First-principles data

We ran r2SCAN+rVV10 on the reaction Si-O + HCl → Si-Cl + H-O of one molecule with one Si-O bond in OSG (SiCOH) with a Si-CH2-Si to Si-O-Si ratio of 1:3 (Si32C16O48H32 cell) (at one 1.63 Å bond picked for a low transition state, with the attacked Si bonded to 3 O and 1 C, and the leaving O to 2 Si at an angle of 130° to the bond) (remark: barely checked against measurements; the glass is a bond-switching model; probably about 0.2 eV too low, to judge by coupled cluster on molecules; the attacked bond doesn't fully break) and found that its transition-state energy relative to the gas-phase molecule and pristine glass is 0.83 eV and its ETS − E(lowest state of the molecule beside the bond) is 1.31 eV. We ran r2SCAN+rVV10 on the reaction N-H* + RuCp2 → N-Ru(C5H5)* + CpH (RuCp2 = bis(cyclopentadienyl)ruthenium) at a full inhibitor layer of acetic acid (bound by AcOH + NH2* → C2H3O2* + NH3; 4.3 per nm²) on amorphous Si3N4 with 4.3 NH2 and 4.3 NH per nm² (1.16 nm² cell) (remark: not checked against measurements; its edge-sharing tetrahedra may be unusually reactive; one patch of a glass that a learned potential made; the slab has a lower form) and found that its ETS − E(separated reactants) is 2.59 eV, its ΔE‡ (from the adsorbed state) is 3.35 eV, its inhibitor-induced shift in transition-state energy (inhibited minus uninhibited surface, each at its best site) is 0.83 eV, its energy of the adsorbed products relative to the separated reactants is 1.53 eV and its overall energy change of reaction from isolated reactants to isolated products is 2.89 eV. When an unsupported 6-cation-layer (001) slab cleaved from ferroelectric o-Hf0.5Zr0.5O2 (Pca21) (polar axis c, Hf and Zr in alternate planes, with 2 NH3 taken up on each face per 26 Å² cell, faces named by its polarization as cut) is calculated with r2SCAN+rVV10 (remark: not checked against measurements; the film left that phase as it relaxed, and what it became depends on the search), the cation layer 1 effective coordination number (layers numbered from the +P face) is 6.6, the cation layer 2 effective coordination number (layers numbered from the +P face) is 6.8, the cation layer 3 effective coordination number (layers numbered from the +P face) is 6.8, the cation layer 4 effective coordination number (layers numbered from the +P face) is 6.8, the cation layer 5 effective coordination number (layers numbered from the +P face) is 6.7 and the cation layer 6 effective coordination number (layers numbered from the +P face) is 6.6. When the reaction SiClCH2CHCH2* → CH2CHCH2* + SiCl* on Ni-terminated δ-Ni2Si(100) (axes b < a < c) is calculated with harmonic transition-state theory on RPBE//rev-vdW-DF2 (remark: the surface itself rearranges), the 200 °C forward rate constant, log10(k/s⁻¹) is 6.7, the 300 °C forward rate constant, log10(k/s⁻¹) is 7.9, the 400 °C forward rate constant, log10(k/s⁻¹) is 8.7 and the common logarithm of the rate constant of the back reaction in s⁻¹ per site, at 300 °C and unit coverages is 5.0. When tetrakis(dimethylamido)hafnium adsorbed on a full inhibitor layer of bis(dimethylamino)dimethylsilane (bound by SiMe2(NMe2)2 → SiC4H12N* + C2H6N*; 1.3 per nm²), less one molecule per cell, on pristine C54-TiSi2(001) (1.57 nm² cell, gas at 10 Pa) is calculated with transition-state theory on rev-vdW-DF2//r2SCAN+rVV10 (remark: not checked against measurements; the slab has a lower form; with estimated vibrations), the log10 of the fractional coverage of physisorbed or chemisorbed intact molecules in equilibrium with the gas at 250 °C, not counting reactions is 0.0. We ran rev-vdW-DF2 on the reaction Mo((CH3)3CNH)(NH2)* → Mo((CH3)3CN)(NH2)* + H* on Mo/N-terminated β-Mo2N(001) (remark: this method puts whole depositions too far uphill; the program warned about an electronic state) and found that its surface reaction energy ΔE, each adsorbate in its own cell is -0.53 eV. We ran DFT-PBEsol on antipolar orthorhombic (Pbca) HfO2 with uncompensated vacancies on 1.56% of the O sites (clamped to the polar phase's (111) plane at 0% biaxial strain, in its own lowest orientation, Hf32O63 cell) (remark: not checked against measurements) and found that its smallest pseudocubic lattice constant is 5.000 Å, its intermediate pseudocubic lattice parameter is 5.036 Å and its long-axis lattice parameter of the pseudocubic cell is 5.221 Å. We ran rev-vdW-DF2//r2SCAN+rVV10 on the reaction Ru(PhEt)(Et-chd) → Ru(PhEt)* + Et-chd* (Ru(PhEt)(Et-chd) = (1-ethyl-1,4-cyclohexadiene)(ethylbenzene)ruthenium) at a full inhibitor layer of butanal (bound by butanal → C4H7O* + ½ H2; 3.8 per nm²), less one molecule per cell, on bare ruthenium(0001) (1.57 nm² cell) (remark: not checked against measurements; from a constrained structure, not a true saddle; the inhibitors move aside, over an unknown barrier) and found that its ETS − E(separated reactants) is 1.25 eV, its ΔE‡ (from the adsorbed state) is 2.02 eV and its inhibitor-induced shift in transition-state energy (inhibited minus uninhibited surface, each at its best site) is 2.91 eV. We ran PBEsol ΔSCF on r2SCAN+rVV10 geometries on a Cl atom (in Cl3Hf; bonded to Hf; one of 3 alike) of the adsorbed product of the step O-H* + HfCl4 → O-HfCl3* + HCl on (111) face of silicon in which each topmost atom carries one OH (coverage 0.87 per nm²) (remark: its lab check passed, but had no case like this; an idealized termination; the product may have lower forms) and found that its Cl 2p3/2 binding energy (referenced to the vacuum level of the adsorbate-free surface, calibrated to one measured line) is 203.01 eV. We ran DFT-HSE06 on Mg3Ni2Ga in Fd-3m (r2SCAN structure) and found that its average carrier speed at the Fermi level is 7.70 ×10⁵ m/s. When CH3C(CH2)N(a) → CH2C(CH2)N(a) + H(a) on NiSi(111)-Ni/Si is calculated with RPBE//rev-vdW-DF2 (remark: not checked against measurements; the surface itself rearranges), the surface reaction energy ΔE, each adsorbate in its own cell is -0.22 eV. When a rutile cell of 8 TiO2 formula units with 2 Ti replaced with Y and 1 O atom removed (lowest arrangement found, (101) film clamped to the lattice of RuO2, space group P1, the ideal rutile cell's axes, single domain at 0 K and fixed strain) is calculated with DFT-PBEsol (remark: the same calculation in r2SCAN+rVV10 missed its lab check; the rutile cell is partly reconstructed; the cell is polar, so this may be a frozen ferroelectric's response; undoped rutile TiO2 comes out much too soft), the average static dielectric constant is 41.0, the static εr perpendicular to the film surface is 49.0, the total (electronic + ionic) dielectric constant along a is 31.7, the static relative permittivity along the b axis is 31.7 and the static dielectric constant along c is 59.6.